First-principles data

α-cristobalite SiO2(101) functionalized with 4.9 NH2 groups per square nanometer, reaction N-H* + SiH(NMe2)3 → N-SiH(NMe2)2* + HNMe2 (first ligand exchange), 1.63 nm² cell / HSE06-D3(BJ)//r2SCAN+rVV10 (remark: not checked against measurements; the surface is metastable, as it has a lower form) / binding energy of the reactant to the surface (negative if bound) -0.89 eV / E_rxn (non-interacting reactants to non-interacting products) -0.46 eV / reaction energy from separated reactants to separated products at the most favorable site found -0.60 eV / reaction energy from isolated reactants to adsorbed products (before desorption) -0.93 eV / volatile by-product desorption energy 0.48 eV
clean Ge(111)-2×2 with adatoms, reaction In(CH3)3(g) → In(CH3)2* + CH3* (dissociative adsorption; In(CH3)2 goes to the Ge rest atom and CH3 to the Ge adatom) at an adatom and the nearest rest atom (bare Ge and bare Ge), 1.66 nm² cell / HSE06-D3(BJ)//r2SCAN+rVV10 (remark: not checked against measurements) / E_ads of the unreacted molecule (negative = bound) -1.07 eV / product energy referenced to the separated reactants -2.01 eV
half-OH, half-H terminated Si(100)-(2×1) surface (one of each per dimer, every OH on the same side of the row), etch step (*Si)2(*SiH)Si(OH) + HBr(g) → (*Si)2SiBr(OH) + *SiH2 (HBr breaking the Si-Si dimer bond), 1.18 nm² cell / RPBE//r2SCAN+rVV10 (remark: not checked against measurements; a proton is already shared or passed in the adsorbed state; the surface is metastable, as it has a lower form) / adsorption energy E_ads prior to reaction, with negative values for exothermic adsorption -0.08 eV
OH/H-terminated Si0.5Ge0.5(100), OH on the dimer Si and H on the dimer Ge, alternating sides along the row, reaction O-H* + WF6 → O-WF5* + HF (first ligand exchange), 1.22 nm² cell / HSE06-D3(BJ)//r2SCAN+rVV10 with a ωB97M-V cluster correction (remark: not checked against measurements; one random arrangement of the alloy) / E_ads of the unreacted molecule (negative = bound) -0.64 eV / reaction energy with both reactants and products at infinite separation -0.75 eV / reaction energy from separated reactants to adsorbed products, before desorption -1.18 eV / energy of desorption of the gaseous product 0.44 eV
bare (100) facet of TiC, etch step CCl4(g) → CCl3 (on 2 Ti) + Cl (on 1 Ti), where the CCl3 is held only through its Cl, with no bond from its C to the surface (CCl4 breaking its C-Cl bond), 1.21 nm² cell / r2SCAN+rVV10 (remark: not checked against measurements) / adsorption energy E_ads prior to reaction, with negative values for exothermic adsorption -0.72 eV / energy of reaction, separated reactants to product -0.60 eV / relative energy of the most energetically favourable product found for the same dissociation (separated reactants taken as zero, bonding possibly unlike that in the equation) -1.00 eV
amorphous Al2O3 with 7.2 F per nm², ligand transfer F* + NbCl5 → Cl* + NbFCl4, which hands Cl to a top Al atom (originally bonded to 2 O and 2 F), 1.11 nm² cell / r2SCAN+rVV10 (remark: not checked against measurements; one patch of a glass that a learned potential made; the surface is metastable, as it has a lower form) / adsorption energy E_ads prior to reaction, with negative values for exothermic adsorption -1.46 eV / energy of the separated products relative to the separated reactants -0.01 eV / reaction energy from the separated reactants to the adsorbed products, before desorption -0.92 eV / ΔE_des of the gaseous product 0.91 eV
β-Si3N4(0001) with 6.0 F and 6.0 NH per nm², ligand transfer F* + HBr → Br* + HF, which hands Br to a top Si atom (originally bonded to 3 N and 1 F), 1.50 nm² cell / HSE06-D3(BJ)//r2SCAN+rVV10 (remark: not checked against measurements) / adsorption energy E_ads prior to reaction, with negative values for exothermic adsorption -0.29 eV / energy of the separated products relative to the separated reactants 0.50 eV / reaction energy from the separated reactants to the adsorbed products, before desorption 0.30 eV / ΔE_des of the gaseous product 0.20 eV
bare monoclinic HfO2(-111), reaction H2S → SH* + H* (dissociative adsorption), 1.31 nm² cell / rev-vdW-DF2//r2SCAN+rVV10 (remark: not checked against measurements) / binding energy of the reactant to the surface (negative if bound) -0.83 eV / final-state energy referenced to the separated reactants -1.16 eV / E_product − E_separated reactants at the lowest-energy site found -1.64 eV
4H-SiC(000-1) surface with each topmost C atom terminated by one H atom, etch step (*Si)CH3 + H(g) → *Si• + CH4(g) (H• breaking the last C-Si back bond, from the C side; once the site has reacted with 2 H2), 0.98 nm² cell / r2SCAN+rVV10 (remark: not checked against measurements; on the hexagonally stacked one of this polytype's two terraces) / adsorption energy ΔE_ads of the unreacted species (more negative = more strongly bound) -0.08 eV
otherwise clean GaAs(001)-c(4×4)α, reaction AsH2C(CH3)3(g) + CH3* → AsHC(CH3)3* + CH4(g) (exchange with a surface group; the molecule's H atom bonds to the surface group's C atom, and the rest of the molecule stays on the surface) at a surface Ga atom, a neighbouring As bears H, the dimer is the middle one of its block, 1.28 nm² cell / rev-vdW-DF2//r2SCAN+rVV10 (remark: not checked against measurements) / E_ads of the unreacted molecule (negative = bound) -0.78 eV / reaction energy with both reactants and products at infinite separation -0.25 eV / reaction energy from separated reactants to adsorbed products, before desorption -0.39 eV / energy of desorption of the gaseous product 0.14 eV
unpassivated InAs(110) surface, etch step HCl(g) → Cl (on 1 In) + H (on 1 As) (HCl splitting its H-Cl bond, starting over In and As), 1.57 nm² cell / HSE06-D3(BJ)//r2SCAN+rVV10 (remark: not checked against measurements) / adsorption energy ΔE_ads of the unreacted species (more negative = more strongly bound) -0.57 eV / relative energy of the product (separated reactants = 0) -1.05 eV / lowest-energy-product ΔE for the same dissociation, from separated reactants, bonding may differ from the equation -1.24 eV
fluorinated monoclinic ZrO2(-111) surface at a F coverage of 18.0 nm⁻², ligand transfer F* + Al(C2H5)3 → C2H5* + AlF(C2H5)2, which hands C2H5 to a top Zr atom (originally bonded to 5 F and 3 O), 1.33 nm² cell / r2SCAN+rVV10 (remark: not checked against measurements; the starting site has a lower form; the surface is metastable, as it has a lower form) / adsorption energy E_ads prior to reaction, with negative values for exothermic adsorption -0.95 eV / energy of the separated products relative to the separated reactants 0.07 eV / reaction energy from the separated reactants to the adsorbed products, before desorption -1.44 eV / ΔE_des of the gaseous product 1.52 eV